Calculated properties

r²SCAN+rVV10 gives cubic KF(100)/tetragonal HfO2(101), coincidence cell 4 a W_sep of 0.529 J/m2, a shortest interfacial contact distance of 2.03 angstrom and a potential step due to the interface dipole of -1.74 eV.
r²SCAN+rVV10 with HSE06 band edges gives tetragonal HfSiO4(101) on cubic ZnSe(110) a valence band offset ΔEv (positive if lower in ZnSe) of -2.52 eV and a conduction band offset ΔEc (positive if lower in ZnSe) of 2.43 eV.
r²SCAN+rVV10 with HSE06 band edges gives cubic TaIr3(100) on cubic ZnTe(100) (remark: this method failed a lab check: a barrier's change between two metals on one substrate) a ΦBn of 1.71 eV and a ΦBp of 0.328 eV.
r²SCAN+rVV10 gives cubic NaBr(110)/tetragonal CuGaS2(110) a W_sep of 0.390 J/m2, a shortest interfacial contact distance of 2.51 angstrom and a potential step due to the interface dipole of -1.51 eV.
r²SCAN+rVV10 with HSE06 band edges predicts that cubic LiI(110) on tetragonal AlInAs2(100) [zincblende (110)], coincidence cell 2 has a valence band offset ΔEv (positive if lower in AlInAs2) of -1.77 eV and a conduction band offset ΔEc (positive if lower in AlInAs2) of 1.79 eV.
HSE06 + spin-orbit coupling predicts that a GaAs/AlP heterostructure, strained to AlP (001) has a conduction band offset ΔEc (positive if lower in GaAs) of -0.550 eV, a valence band offset ΔEv (positive if lower in AlP) of 1.33 eV, a calculated band gap of GaAs of 1.47 eV and a calculated band gap of AlP of 2.25 eV.
DFT (r2SCAN) gives Ta3MoCo2B4 (#25) a compression modulus of 297 GPa.
HSE06 + spin-orbit coupling predicts that GaAs0.0625Sb0.9375/In0.25Al0.75As on In0.8125Ga0.1875As0.3125P0.6875(110) has a conduction band offset ΔEc (positive if lower in GaAs0.0625Sb0.9375) of 0.127 eV, a valence band offset ΔEv (positive if lower in In0.25Al0.75As) of 1.27 eV, a calculated band gap of GaAs0.0625Sb0.9375 of 0.384 eV and a calculated band gap of In0.25Al0.75As of 1.78 eV.